Formula	Case	Theory	Remark	Vertical level above valence band of orthorhombic Hf0.5Zr0.5O2 (charge +1 to +2) [eV]	Relaxation energy after the vertical transition (charge +1 to +2) [eV]	Mass-weighted displacement ΔQ between the charge states (+2/+1) [amu^½ Å]
vacant O site near the interface of orthorhombic-phase Hf0.5Zr0.5O2(100) on amorphous SiO2	4.6 Å deep in the a-SiO2 layer measured from interface 2, bonded to 2 Si	HSE06	one site in one model; a metastable level; not converged with the cell's size; this method missed its lab check; includes rebonding	0.40	3.23	10.9